Calculated properties

Ta5Au (space group Cmmm, No. 65), (100) surface plane, 3.4 Å slab by r2SCAN+SOC -> WF 3.81 eV
La3In2Ga (space group P-3m1, No. 164), (10-10) surface plane, 18.8 Å slab by HSE06 hybrid DFT -> WF 3.04 eV
VPd5Au2 (space group I4/mmm, No. 139), (100) surface plane, 3.9 Å slab by DFT (PBEsol) -> WF 5.05 eV
Sr2Ag6Sn (space group P-3m1, No. 164), (10-10) surface plane, 10.3 Å slab by DFT (PBEsol) -> WF 2.93 eV
Pd4AuCu (space group P4/mmm, No. 123), (101) surface plane, 10.7 Å slab by r2SCAN meta-GGA -> WF 4.84 eV
Zr6CN2 (space group P-31m, No. 162), (10-10) surface plane, 9.8 Å slab by r2SCAN meta-GGA -> WF 3.07 eV
InGaSeTe, Bi-on-Se substitution in a sheet, substituted fraction x = 1/9 by r2SCAN+D3(BJ)-ATM (remark: doubtful) -> WF 5.66 eV
La2AgSi (space group P21/m, No. 11), (010) surface plane, 6.6 Å slab by HSE06 hybrid DFT -> WF 2.77 eV
NiSiP2 (space group P3m1), (11-20) surface, 3.4 Å film by r2SCAN meta-GGA -> WF 5.19 eV
MnAgAl2 (space group P4/mmm), (110) surface, 3.9 Å film by r2SCAN+SOC -> WF 4.28 eV
Rh6CoPt2 (space group C2/m, No. 12), (100) surface plane, 21.6 Å slab by DFT (PBEsol) -> WF 4.90 eV
Ta4Ru (space group I4/m), (110) surface, 15.3 Å film by r2SCAN+D3(BJ)-ATM -> WF 4.05 eV
BaCuSnSb (space group Cmcm, No. 63), (001) surface plane, 12.0 Å slab by r2SCAN meta-GGA -> WF 3.50 eV
Hf6Zn7 (space group R-3m), (10-11) surface, 4.4 Å film by vdW-DF3-opt2 -> WF 3.85 eV
Au3Cu (space group Pmmn), (001) surface, 9.8 Å film by DFT (PBEsol) -> WF 5.13 eV
Co2AgCu (space group R-3m), (11-20) surface, 6.5 Å film by DFT (PBEsol) -> WF 4.50 eV
Fe5C2 (space group C2/c), (001) surface, 9.7 Å film by DFT (PBEsol) -> WF 4.60 eV
Ag2In3 (space group P4/mbm, No. 127), (100) surface plane, 3.7 Å slab by r2SCAN meta-GGA (remark: doubtful) -> WF 3.91 eV
TaGeSb, thin film exposing the (100) face, slab thickness of about 7 Å, indexed in the ordered cell, Ta atoms nearest the surface replaced with Zr by r2SCAN meta-GGA -> WF 3.87 eV
LaYRuCu (space group F-43m), (110) surface, 4.9 Å film by HSE06 hybrid DFT -> WF 2.66 eV
Pd8AgZn2, thin film exposing the (010) face, slab thickness of about 10 Å, indexed in the ordered cell, Pd atoms nearest the surface replaced with Pt by DFT (PBEsol) -> WF 5.36 eV
CaAu2In2 (space group I4/mmm, No. 139), (100) surface plane, 4.3 Å slab by DFT (PBEsol) -> WF 4.02 eV
TaNiGe (space group Pnma), (100) surface, 6.2 Å film by r2SCAN+rVV10 -> WF 4.90 eV
NbNi4P2 (space group P42/mnm, No. 136), (001) surface plane, 7.0 Å slab by SOGGA -> WF 4.73 eV
RhPdZnGa (space group P4mm, No. 99), (110) surface plane, 8.6 Å slab by DFT (PBEsol) -> WF 4.92 eV
NiCuAl3 (space group R3m, No. 160), (11-20) surface plane, 5.5 Å slab by HISS -> WF 4.36 eV
ZrIn2 (space group I41/amd, No. 141), (001) surface plane, 6.8 Å slab by HSE06 hybrid DFT -> WF 3.91 eV
ScMn2Ga4 (space group I4/mmm, No. 139), (101) surface plane, 11.9 Å slab by r2SCAN meta-GGA -> WF 4.61 eV
Sc3NiAl5 (space group P-62m, No. 189), (10-10) surface plane, 11.6 Å slab by HSE06 hybrid DFT -> WF 3.82 eV
NbMn2S6, isolated sheet by r2SCAN meta-GGA -> WF 5.52 eV
TiAl2 (space group Pmmn), (010) surface, 9.4 Å film by r2SCAN+rVV10 -> WF 4.05 eV
MgNbOsGa (space group F-43m, No. 216), (110) surface plane, 11.0 Å slab by HSE06 hybrid DFT -> WF 4.21 eV